{"formula": "α-quartz GeO2", "sg": "P3121", "case": "Fe interstitial migration, path: the lowest for long-range travel along one line, charge +3", "xc": "PBEsol", "remark": "the supercell may bias an open shell's anisotropy; not checked against measurements", "slope of migration energy vs. tensile biaxial strain in the (001) plane [meV/%]": -40, "lower limit over orientations of the slope of hopping barrier versus tensile strain, uniaxial loading along [100] [meV/%]": -34, "highest change in migration barrier per unit tensile strain over all orientations, uniaxial stress along [100] [meV/%]": 21}